DFT results

- GaZn2RbSe3S (space group C2/c, No. 15), As(Se) defect: r2SCAN meta-GGA room-temperature width of the acceptor's emission band 0.36 eV
- Zn11Se10Cl2 (space group P-4m2, No. 115): r2SCAN+rVV10 net magnetic moment 0.00 μB per atom
- Zn2SbB3O9 (space group C2/c, No. 15): r2SCAN+rVV10 mean electron effective mass 0.66 electron masses
- Sn11AgPd11ScSm12 (space group Amm2, No. 38), compare: mixture: BEEF-vdW formation energy in BEEF-vdW -0.830 eV per atom, spread of the formation energy over BEEF-vdW's ensemble 0.103 eV per atom, spread of the energy above the mixture of its competing phases 7 meV per atom, share of the ensemble in which it lies below the mixture of its competing phases 6 %
- AlInCu2Pt2Hf2 (space group P-4m2, No. 115): r2SCAN meta-GGA bulk modulus 168 GPa
- Rh2HoP2 (space group P4/nmm, No. 129): r2SCAN meta-GGA bulk modulus 180 GPa
- Ir2CaNaO6 (space group Pmmn, No. 59), (001) slab: r2SCAN meta-GGA work function 2.37 eV
- chalcopyrite CaGeN2: GGA-PBEsol calculated least direct gap 2.76 eV